Formula & Space group & Case & Method & Remark & Ordinary low-field Hall coefficient RH for B ∥ a at 295 K (negative for electrons) [×10⁻¹⁰ m³/C] & Ordinary Hall coefficient R0 in the low-field limit (T = 295 K, H ∥ c, negative for electrons) [×10⁻¹⁰ m³/C] & Direction-averaged ordinary low-field Hall coefficient RH at 295 K (negative for electrons) [×10⁻¹⁰ m³/C] \\
\hline
211 MAX phase AlTi2C & - & r2SCAN-relaxed structure & PBEsol + Boltzmann transport with a constant relaxation time & the same calculation in r2SCAN missed its lab check on Hall coefficients for a constant mean free path; so anisotropic that a polycrystal's value can lie far from the mean & -5.99 & 0.984 & -3.67 \\
YCuSi & P63/mmc & r2SCAN structure & r2SCAN + spin-orbit coupling + Boltzmann transport with a constant relaxation time & the same calculation in r2SCAN missed its lab check on Hall coefficients for a constant mean free path; the mean Hall coefficient's sign depends on the scattering that is assumed & 9.13 & 22.6 & 13.6 \\
Ru2BaP2 & I4/mmm & r2SCAN-relaxed structure & r2SCAN + spin-orbit coupling + Boltzmann transport with a constant mean free path & the same calculation in r2SCAN missed its lab check & 4.22 & -1.94 & 2.17 \\
Ca3Pd2 & R-3 & r2SCAN structure & HSE06 + Boltzmann transport with a constant mean free path & the same calculation in r2SCAN missed its lab check; a component's sign depends on the scattering that is assumed & -0.727 & -6.92 & -2.79 \\